Simulation summary

compound; space group; case; functional; remark; result
hexagonal CrSi2; -; +2% strain along the [11-20] axis, no transverse cell relaxation; PBEsol; -; "total energy per atom referenced to zero strain 5.852 meV/atom; uniaxial stress σ (positive in tension) 7.998 GPa"
orthorhombic Co3Cu3Sn2; Pmmm, orthorhombic; under uniaxial strain of +2% in the [010] direction; TM; -; magnetic moment 0.39 μ_B/atom
Hf4Fe3Pt; P4/mmm; -; r2SCAN; without LO-TO splitting; maximum zone-center phonon frequency (no LO-TO splitting) 248 cm^-1
MnCo2Ni9; I4/mmm; I4/mmm order with 67% unlike pairs; PBEsol; -; "ΔE vs. P4/mmm order -3.404 meV/atom; polycrystalline Poisson's ratio ν (Hill average) 0.287; v_L (polycrystal) 6.366 km/s; speed of sound (shear waves, polycrystal) 3.481 km/s; Θ_D (elastic) 526.7 K"
trigonal W3TiS7Te; P3m1, trigonal; -; r2SCAN+D3(BJ); -; calculated band gap 0.00 eV
Zr8C4O; P-4m2; +0.5% biaxial strain in the (001) plane; r2SCAN-L; -; D(E) averaged from about 0.4 eV below to about 0.4 eV above E_F 0.522 states/eV per atom
monoclinic Sr2CaBr6; C2/m, monoclinic; -; rev-vdW-DF2; -; calculated smallest valence-to-conduction band gap at the same k-point 4.105 eV
monoclinic CuGe2; C2/m, monoclinic; -; PET-OMat-S (machine-learned potential); -; mean atomic volume 17.0 Å³/atom
TaPt; Pm-3m; -; RPA@PBEsol; doubtful: it includes the strain energy of another functional's geometry; enthalpy of formation -0.31 eV atom⁻¹
triclinic C12H24N2S2; P-1, triclinic; -; r2SCAN+D3(BJ)-ATM+SOC; -; enthalpy of formation -0.19 eV atom⁻¹
rhombohedral CuInGe2O6; R3, rhombohedral; lattice parameters set to CuInSn2O6 values; r2SCAN; -; "average nearest-neighbor distance 2.015 angstrom; average of the 6 shortest interatomic distances from the Ge site 2.002 angstrom"
orthorhombic AgCuAuSn; Pmmm, orthorhombic; -; rVV10; -; enthalpy of formation 0.04 eV atom⁻¹